First-principles data

| formula | space group | case | method | volume [Å³/atom] |
|---|---|---|---|---|
| BaNb₅O₈ | P4/m, #83 | - | PBEsol | 12.7 |
| Sc₄RuCo | I422, #97 | at 2 GPa | HSE06 | 18.8 |
| MnFeSn | Pnma, #62 | - | r2SCAN | 16.1 |
| Heusler UNi₂In | - | - | r²SCAN+rVV10 | 16.3 |